Computed values

| Formula | Symmetry | Functional | Transverse acoustic velocity v_T in polycrystalline form [km/s] | θ_D from elastic constants [K] |
|---|---|---|---|---|
| orthorhombic RbCN | Pmmn | GGA-PBEsol | 1.343 | 152.8 |
| Pd2AgAu | P2/m | GGA-PBEsol | 1.984 | 266.2 |
| tetragonal AgEuSF | P4/nmm | r²SCAN | 2.086 | 263.1 |
| Ba2Nb2O7 | C2/m | GGA-PBEsol | 1.891 | 233.8 |
| Ti3Co6Ni2Pt | C2/m | MACE-MPA-0 (machine-learned potential) | 3.513 | 505.9 |
| tetragonal Al₂Co₂LaB | P4/mmm | GGA-PBEsol | 3.622 | 486.5 |
| trigonal RhIrCaO₆ | P312 | GGA-PBEsol | 2.574 | 369.4 |
| orthorhombic Al₂Na₂PoTe₃ | Fmm2 | PET-MAD-S 1.6 (machine-learned potential) | 1.327 | 142.9 |
| orthorhombic YNbO₄ (yttrium orthoniobate) | Cmmm | GGA-PBEsol | 3.862 | 546.1 |
| rhombohedral SrBa₂Li₃P₃ | R32 | PET-OMat-S+D3(BJ) (machine-learned potential) | 2.628 | 302.9 |
| Ca2ZnO3 | Immm | GGA-PBEsol | 3.593 | 512.2 |
| monoclinic In₃Hg₃As₂PSe₃ | Cm | GGA-PBEsol | 1.753 | 192.9 |
| monoclinic Lu₄TeS₅ | Pm | PET-MAD-S 1.6 (machine-learned potential) | 2.057 | 232.5 |
| ScAgZnSn | Pmmm | HSE | 2.369 | 292.0 |
| orthorhombic Sn₂Ge₃ | Imma | GGA-PBEsol | 2.339 | 256.6 |
| Al3As2Sb | P3m1 | LDA | 3.088 | 352.9 |